DFT results

At the PET-OMat-S (machine-learned potential) level, a neutral potassium-site vacancy in tetragonal Ba2BiKO in P4/mmm, no. 123 (40-atom cell, from the pure elements) shows a ΔEf of 0.89 eV.